DFT results

Ce2Ru2Zn (Immm) was studied in r2SCAN+rVV10, where its mean density of states in a window of roughly ±0.2 eV centred on E_F equals 1.205 states/eV per atom.
Within PBEsol, tetragonal Ag2ZnCd (#119) (cell parameters taken from Ag2ZnIn) is found to have a mean density of states in a window of roughly ±0.2 eV centred on E_F of 0.288 states/eV per atom, a ⟨v_F⟩ of 12.69 10⁵ m/s, an isotropically averaged Drude plasma energy of 8.845 eV, an in-plane Drude plasma frequency of 9.039 eV, an unscreened plasma frequency along c of 8.444 eV and an orientation-averaged ρλ product of 8.652 10⁻¹⁶ Ω m².
orthorhombic zirconium disilicide (ZrSi2) (#65) was studied in HSE12s, where its mean density of states in a window of roughly ±0.2 eV centred on E_F equals 0.261 states/eV per atom.
orthorhombic Ta3ZrC4 (#47) was studied in PBEsol, where its mean density of states in a window of roughly ±0.2 eV centred on E_F equals 0.323 states/eV per atom, its Voigt–Reuss–Hill shear modulus equals 222.1 GPa, its VRH Young's modulus equals 540.0 GPa, its Poisson's ratio ν_H in the Hill approximation equals 0.215, its polycrystalline P-wave velocity equals 6.998 km s⁻¹ and its polycrystalline transverse sound velocity equals 4.214 km s⁻¹.
Within r2SCAN, trigonal CoCu2In2 (#156) is found to have a mean density of states in a window of roughly ±0.2 eV centred on E_F of 0.385 states/eV per atom and a DOS spin polarization near E_F of -29.35 %.
trigonal AuCuZn (#156) was studied in r2SCAN+SOC, where its mean density of states in a window of roughly ±0.2 eV centred on E_F equals 0.273 states/eV per atom and its ⟨v_F⟩ equals 11.22 10⁵ m/s.
Within PBEsol, tetragonal Ag2Pt3Zn (#123) is found to have a mean density of states in a window of roughly ±0.2 eV centred on E_F of 0.437 states/eV per atom, a Voigt–Reuss–Hill shear modulus of 58.11 GPa, a VRH Young's modulus of 158.5 GPa, a C11 of 305.4 GPa, a C12 of 119.9 GPa and a C13 of 168.3 GPa.
Within r2SCAN, AuPt2Zn (P4/mmm) is found to have a mean density of states in a window of roughly ±0.2 eV centred on E_F of 0.686 states/eV per atom and a ⟨v_F⟩ of 4.571 10⁵ m/s.
Within r2SCAN, D019 YAl3 (P63/mmc) (remark: doubtful) is found to have a mean density of states in a window of roughly ±0.2 eV centred on E_F of 0.280 states/eV per atom.
hexagonal CuMgAs (#186) was studied in LAK, where its mean density of states in a window of roughly ±0.2 eV centred on E_F equals 0.045 states/eV per atom.
Within PBEsol, tetragonal AgHg2GaO4 (#121) is found to have a mean density of states in a window of roughly ±0.2 eV centred on E_F of 0.313 states/eV per atom.
Within r2SCAN+SOC, ε-Ag3Sn (#59) (ε_[010] = +0.75%, uniaxial) is found to have a mean density of states in a window of roughly ±0.2 eV centred on E_F of 0.250 states/eV per atom, an elastic strain energy of 0.292 meV per atom and a uniaxial stress (tension positive) of 0.513 GPa.